First-principles data

- boron diffusion along the Σ5 (310)[001] symmetric tilt grain boundary in fcc copper: RPBE (remark: the same calculation in r2SCAN missed its lab check) migration barrier of the interstitial B (along [001]) 0.96 eV, migration barrier of the interstitial B (along [1-30]) 1.28 eV